Crystal & Space group & Case & Functional & Remark & Result \\
\hline
Li$_{4}$RuH$_{6}$ (lithium ruthenium hydride) & R$\bar{3}$c & neutral hydrogen vacancy defect (VH), supercell size: 44 atoms & r2SCAN+rVV10 & - & net μ$_{spin}$ per cell 1 μ_B; maximum site-projected spin moment 0.169 μ_B \\
BaCoF6 & R-3m & - & GGA-PBEsol & - & density of electronic states g(E) within roughly 0.2 eV on either side of the Fermi level 0.852 states/eV per atom; DOS spin polarization near E$_{F}$ -99.98 %; maximum site-projected spin moment 0.744 μ_B \\
intermetallic Ca$_{2}$RhZn$_{3}$ & P6$_{3}$/mmc & - & GGA-PBEsol & - & density of electronic states g(E) within roughly 0.4 eV on either side of the Fermi level 0.508 states/eV per atom; polycrystalline shear modulus in the Voigt-Reuss-Hill approximation 30.72 GPa; E$_{Hill}$ 80.52 GPa; C$_{11}$ 96.19 GPa; C$_{12}$ 46.71 GPa; C$_{13}$ 58.63 GPa \\
intermetallic TiIrPt & P6$_{3}$/mmc & (10$\bar{1}$0)-oriented surface, 11.3 Å thick film & HSE & - & WF 3.8 eV \\
intermetallic WPd$_{4}$ & R$\bar{3}$m & (10$\bar{1}$1)-oriented surface, 9.5 Å thick film & WC & - & density of electronic states g(E) within roughly 0.2 eV on either side of the Fermi level 1.279 states/eV per atom \\
intermetallic CoPt & P4/nmm & (001)-oriented surface, 14.4 Å thick film & HSE & doubtful: it includes the strain energy of another functional's geometry & surface energy γ 0.7 J m-2 \\
SrLaAu3 & Cmcm & (001) surface, 9.1 Å film & GGA-PBEsol & - & WF 3.3 eV \\
Ag$_{2}$Cu$_{2}$TiS$_{4}$ (silver copper titanium sulfide) & I$\bar{4}$2m & antimony substituting for sulfur (SbS), substitution level 1/16 & r²SCAN & - & unit-cell parameter a 5.547 Å; c 11.81 Å; average distance from the impurity site to the 5 nearest atoms 2.647 Å; atomic volume change ΔΩ/Ω$_{0}$ 1.732 % \\
RbClF & I4/mmm & - & rSCAN & doubtful: it includes the strain energy of another functional's geometry & formation enthalpy -2.0 eV/atom \\
Y$_{2}$SnTe$_{4}$ (yttrium tin telluride) & P$\bar{1}$ & - & LDA & - & calculated largest gap near E$_{F}$ 0.474 eV; calculated energy separation between the highest filled and lowest empty states 0.474 eV \\
Ti$_{2}$GaC MAX phase & - & silicon substituting for carbon (SiC), 12.5% Si doping & r²SCAN & - & density of electronic states g(E) within roughly 0.4 eV on either side of the Fermi level 0.395 states/eV per atom \\
intermetallic La$_{3}$Rh$_{2}$PtSn$_{3}$ & P$\bar{6}$2m & - & GGA-PBEsol & - & C$_{33}$ 169.1 GPa; C$_{44}$ 52.57 GPa; Poisson's ratio (Hill) 0.319; polycrystalline longitudinal sound velocity 4.143 km/s; polycrystalline shear wave velocity 2.136 km/s; θ$_{D}$^el 252.1 K \\
LiBa4B3N6 & Im-3m & - & r²SCAN & - & formation enthalpy -1.2 eV/atom \\
Na$_{5}$AgAs$_{2}$S$_{8}$ & Pm & - & GGA-PBEsol & doubtful & average electron effective mass 0.38 m_e \\
intermetallic Hf$_{6}$CoIn$_{2}$ & P$\bar{6}$2m & - & MS2 & - & density of electronic states g(E) within roughly 0.4 eV on either side of the Fermi level 1.015 states/eV per atom \\
NiGaF$_{6}$ (nickel gallium fluoride) & R$\bar{3}$ & (10$\bar{1}$0)-oriented surface, 5.6 Å thick film & GGA-PBEsol & - & conduction band minimum below the vacuum level 8.3 eV \\
Hf2PtGa2 & C2/m & - & optB88-vdW & - & density of electronic states g(E) within roughly 0.2 eV on either side of the Fermi level 0.685 states/eV per atom \\
intermetallic TaAu$_{5}$ & Amm2 & hafnium substituting for tantalum (HfTa), substitution level 1/6 & PET-OMat-S (machine-learned potential) & - & substitutional energy -1.4 eV \\
HgZn$_{2}$Te$_{3}$ (mercury zinc telluride) & Cc & (010)-oriented surface, 13.2 Å thick film & HSE & - & ionisation energy 5.6 eV \\
Mg$_{2}$NiO$_{3}$ (magnesium nickel oxide) & P$\bar{3}$m1 & (11$\bar{2}$0)-oriented surface, 8.9 Å thick film & r2SCAN+rVV10 & - & calculated band-gap energy 0.8 eV \\
InSnI$_{3}$ (indium tin iodide) & C2/m & (110)-oriented surface, 8.6 Å thick film & r²SCAN & - & ionisation energy 5.7 eV \\
intermetallic La$_{4}$AgAu$_{3}$ & Pm & - & rMS-RPBEl & doubtful: it includes the strain energy of another functional's geometry & formation enthalpy -0.7 eV/atom \\
Sr5Mg & P-62m & - & r²SCAN & - & unit-cell parameter a 7.150 Å; c 6.676 Å; density ρ 2.597 g/cm³; mean nearest-neighbour distance 4.013 Å; minimum interatomic distance 3.929 Å \\
YAlSi & P31m & neutral Y vacancy, 54-atom cell & LDA & - & density of electronic states g(E) within roughly 0.4 eV on either side of the Fermi level 0.440 states/eV per atom \\
intermetallic Fe$_{4}$Pd$_{4}$Ni & I4/mmm & (001)-oriented surface, 5.4 Å thick film & HISS & - & calculated band-gap energy 0.0 eV \\
intermetallic Hf$_{3}$MnIr$_{2}$ & P4/mmm & neutral iridium on the manganese site (IrMn), vs. pure elements, 24 atoms/cell & GGA-PBEsol & doubtful & formation energy -0.9 eV \\
Y$_{4}$SnSbSeS & P2/m & - & HSE & - & formation enthalpy -1.6 eV/atom \\
ordered Hg$_{0.75}$Zn$_{0.25}$S$_{0.5}$Se$_{0.5}$ & Pmm2 & neutral selenium vacancy defect (VSe), vs. pure elements, 32 atoms/cell & MS0 & doubtful: it includes the strain energy of another functional's geometry & formation energy 1.3 eV \\
ScHf$_{5}$N$_{5}$ (scandium hafnium nitride) & P$\bar{1}$ & - & LDA & - & density of electronic states g(E) within roughly 0.4 eV on either side of the Fermi level 0.325 states/eV per atom \\
SnAg2BeTe4 & I-42m & (100) facet, 15.1-Å-thick slab & PET-MAD-S 1.6 (machine-learned potential) & - & surface energy γ 0.5 J m-2 \\
In$_{3}$Al$_{2}$GaP$_{6}$ (indium aluminum gallium phosphide) & Cm & - & GFN1-xTB (tight binding) & - & atomic volume 24 Å³/atom \\
RbAu2PSe4 & I222 & (010) surface, 8.0 Å film & GGA-PBEsol & - & surface energy γ 0.1 J m-2 \\